When SrGa2Te4 (Cccm) is calculated with r2SCAN+rVV10, the average net Bader charge per Sr atom is 1.51 e, the average net Bader charge per Ga atom is 0.71 e and the average net Bader charge per Te atom is -0.73 e.

When K2Hf(OH)6 (R-3) is calculated with r2SCAN+rVV10, the electric field gradient Vzz at K is -1.43 ×10²¹ V/m², the K-site field-gradient asymmetry parameter is 0.00, the magnitude of CQ(K) is 2.08 MHz, the highest NQR transition frequency for K is 1.04 MHz, the electric field gradient Vzz at Hf is -6.18 ×10²¹ V/m² and the Hf-site field-gradient asymmetry parameter is 0.00.